Compound	Symmetry	Case	Functional	Remark	Result
orthorhombic titanium disilicide	Fddd	interstitial Ti, a < b < c axis setting	PBEsol	the same calculation in r2SCAN missed its lab check on diffusion in compounds	activation energy for migration along [100] 0.94 eV; activation energy for diffusion along a (formation + migration), stoichiometric crystal at 300 °C 5.03 eV; migration barrier along b 1.04 eV; Qb (formation plus migration), stoichiometric composition at 300 °C 5.13 eV; migration barrier along c 0.94 eV; Q∥c (formation plus migration), stoichiometric crystal at 300 °C 5.03 eV
diffusion of the As interstitial or interstitialcy along the Σ5 (310)[001] symmetric tilt grain boundary in diamond-cubic Si	-	charge 0	HSE06	not checked against measurements	migration barrier along [001] 0.88 eV; migration barrier along [1-30] 0.75 eV; lowest activation energy for migration along the boundary minus that in the bulk 0.57 eV; migration barrier in the easiest direction minus the bulk's, plus the segregation energy -0.95 eV
4H-silicon carbide	P6_3mc	diffusion of the B_{C}-V_{C} complex, path: the lowest for long-range travel within one plane, charge -1	r2SCAN	not checked against measurements	E_mig 4.21 eV